When an O atom (neighbours Ga at 1.97 Å (which has 5 O), Zn at 2.01 Å (4 O), Zn at 2.09 Å (4 O), In at 2.25 Å (5 O); 2.48 Å from the defect) at an O vacancy holding one H (charge +1; as H on metal; the missing O was bonded to 1 In, 1 Ga and 2 Zn; nearest metals Zn at 1.7 Å, Zn at 1.8 Å, Ga at 2.1 Å, In at 3.0 Å and Zn at 3.2 Å) in melt-quenched amorphous InGaZnO$_{4}$ (quench rate 3 K/ps) is calculated with HSE06 on r2SCAN geometries (remark: such values missed their lab check; a learned potential made the glass; includes a lasting rearrangement of the glass), the ¹⁷O QCC (C_Q) is -3.45 MHz and the EFG tensor asymmetry is 0.88.